Calculated properties

| Crystal | Symmetry | System | Theory | Remark | ¹³⁹La isotropic hyperfine coupling constant [MHz] | Axial component T of the ¹³⁹La A-tensor (A∥ = a_iso + 2T) [MHz] |
|---|---|---|---|---|---|---|
| hexagonal lanthana | P-3m1 | F-vacancy pair (F_O–Vac_O), charge -3, spin 1, on the O site with 6 La at a mean 2.73 Å and the O site with 4 La at a mean 2.39 Å, about C1 symmetry, nucleus: La with 6 O at 2.41 to 2.94 Å, 3.71 Å from the atom with the most spin | PBEsol on HSE06 geometries | hardly checked against measurements for such a metal; the ground state is unsure; the orbital term is left out, and may be large; the isotropic part lacks core polarization | -0.64 | -3.10 |
| HfSiO4 | I41/amd | La on Hf's site next to P on Si's site, charge +1, spin 1/2, about C2v symmetry, nucleus: La with 8 O at 2.29 to 2.49 Å, part of the defect, 2.43 Å from the atom with the most spin | r²SCAN on HSE06 geometries | not a gapped ground state in this method; the isotropic part lacks core polarization | 11.1 | 70.5 |